DFT results

Crystal; Symmetry; System; Theory; Remark; Result
4H-SiC; -; Cl_{C}–V_{Si}, on the hexagonal site of Si and the quasi-cubic site of C, net spin 1 μB at charge +2 and 2 μB at charge +1; HISS; "the spin is unsure; may be a broken-symmetry spin state"; "ΔQ in the one-dimensional configuration coordinate diagram (+2/+1) 0.95 amu^½ Å; maximum ionic displacement between the +2 and +1 charge states 0.13 Å"
m-HfO2; -; C_{O}–La_{Hf}, on the O site with 4 Hf neighbours at a mean 2.20 Å, net spin 0 μB at charge -1 and 1 μB at charge -2, in a metastable form at charge -1; DFT-HSE06; a lower electronic state was found; "ΔQ in the one-dimensional configuration coordinate diagram (-1/-2) 2.59 amu^½ Å; maximum ionic displacement between the -1 and -2 charge states 0.16 Å"
cubic Y2O3; Ia-3; F on O's site, net spin 1 μB at charge 0 and 0 μB at charge -1, in a metastable form at charge -1; DFT-r2SCAN; one charge would lose its carrier to a band; "ΔQ in the one-dimensional configuration coordinate diagram (0/-1) 1.97 amu^½ Å; maximum ionic displacement between the 0 and -1 charge states 0.12 Å"
Cu2O; Pn-3m; interstitial H, net spin 1 μB at charge 0 and 0 μB at charge -1, in a metastable form at charge 0; HISS; -; "ΔQ in the one-dimensional configuration coordinate diagram (0/-1) 6.08 amu^½ Å; maximum ionic displacement between the 0 and -1 charge states 0.81 Å"
alpha-quartz SiO2; No. 154; Sn_{Si}–H_{i}, net spin 0 μB at charge +1 and 1 μB at charge 0; DFT-HSE06; -; "ΔQ in the one-dimensional configuration coordinate diagram (+1/0) 8.11 amu^½ Å; maximum ionic displacement between the +1 and 0 charge states 0.59 Å"
α-Al2O3; R-3c; Hf on Al's site next to interstitial H, net spin 1 μB at charge -1 and 0 μB at charge -2, in a metastable form at charge -1; HISS; -; "ΔQ in the one-dimensional configuration coordinate diagram (-1/-2) 4.34 amu^½ Å; maximum ionic displacement between the -1 and -2 charge states 0.66 Å"
monoclinic Ga2O3; -; N_{O}–V_{O}, on the O site with 4 Ga neighbours at a mean 2.01 Å and the O site with 4 Ga neighbours at a mean 2.01 Å, net spin 1 μB at charge +2 and 0 μB at charge +1, in a metastable form at charge +2; HISS; -; "ΔQ in the one-dimensional configuration coordinate diagram (+2/+1) 3.40 amu^½ Å; maximum ionic displacement between the +2 and +1 charge states 0.31 Å"
diamond cubic Si; No. 227; S_{Si}–Zn_{Si}, net spin 1 μB at charge +1 and 0 μB at charge 0; DD-r2SCAN; -; "ΔQ in the one-dimensional configuration coordinate diagram (+1/0) 1.18 amu^½ Å; maximum ionic displacement between the +1 and 0 charge states 0.07 Å"
In_Hf near the a-HfO2/a-In3GaZn2O8 interface; -; 0.0 Å into the amorphous In3GaZn2O8 from interface 1, at a site bonded to 6 O; DFT-HSE06; "one site in one model; a metastable level; the glass itself may hold the carrier; involves a charge at which the stack's own anions bond to each other; this method missed its lab check; includes rebonding"; ΔQ = (Σ m_i ΔR_i²)^½ between charge states +1 and 0 5.4 amu^½ Å
interstitial C atom close to the interface between Al2O3 and 4H-SiC(0001); -; 1.7 Å into the 4H-SiC from interface 2, the C face, (000-1), of 4H-SiC against Al2O3, bonded to 2 C at charge +2, bonded to 2 C + 1 Si at charge -2; DFT-HSE06; "one site in one model; includes a wider rearrangement of the stack; the defect moves or rebonds away from this site; not converged with the cell's size; this method missed its lab check; includes rebonding"; ΔQ = (Σ m_i ΔR_i²)^½ between charge states +2 and 0 22.3 amu^½ Å
HfZrO4; No. 7; W_{Hf}–H_{i}, net spin 2 μB at charge +1 and 1 μB at charge 0, in a metastable form at charge 0; DD-r2SCAN; a lower electronic state was found; "ΔQ in the one-dimensional configuration coordinate diagram (+1/0) 3.82 amu^½ Å; maximum ionic displacement between the +1 and 0 charge states 0.24 Å"
argutite (GeO2); -; point defect Rh_{Ge}, net spin 2 μB at charge +1 and 1 μB at charge 0; DFT-HSE06; -; "ΔQ in the one-dimensional configuration coordinate diagram (+1/0) 0.87 amu^½ Å; maximum ionic displacement between the +1 and 0 charge states 0.04 Å"
Si at the Ga site near the Si3N4-on-GaN polar-face interfaces; -; 1.5 Å into the GaN from interface 2, the N face, (000-1), of GaN against Si3N4, at a site bonded to 4 N; DFT-HSE06; "one site in one model; one charge is only metastable; this method missed its lab check; includes rebonding"; ΔQ = (Σ m_i ΔR_i²)^½ between charge states +1 and -1 7.7 amu^½ Å
interstitial oxygen near the interface between amorphous Al2O3 and the underlying amorphous InGaZn4O7; -; 6.4 Å into the amorphous InGaZn4O7 from interface 2, bonded to 3 In at charge 0, bonded to 3 In at charge -2; DFT-HSE06; "one site in one model; a metastable level; the glass itself may hold the carrier; the defect moves or rebonds away from this site; its depth differs with its charge; this method missed its lab check; includes rebonding"; ΔQ = (Σ m_i ΔR_i²)^½ between charge states 0 and -1 19.4 amu^½ Å
wurtzite ZnO; P63mc; Cu on Zn's site next to a vacancy of Zn, net spin 4 μB at charge +1 and 3 μB at charge 0; DD-r2SCAN; the spin is unsure; "ΔQ in the one-dimensional configuration coordinate diagram (+1/0) 2.78 amu^½ Å; maximum ionic displacement between the +1 and 0 charge states 0.20 Å"
zinc-blende AlAs; -; point defect H_{i}, net spin 0 μB at charge +1 and 1 μB at charge 0; DFT-HSE06; one charge is never the lowest (negative U); "ΔQ in the one-dimensional configuration coordinate diagram (+1/0) 5.11 amu^½ Å; maximum ionic displacement between the +1 and 0 charge states 1.72 Å"